Calculations on the (100) surface of AgInCuSn [Pmn21] (4.1 Å film) with DFT-PBEsol yield a γ_surf of 0.8 J m-2.
With WC, we obtain for the CsKSnCl6(1 1 0) surface [F-43m] (14.9 Å slab) an ionization potential (IP) of 7.2 eV.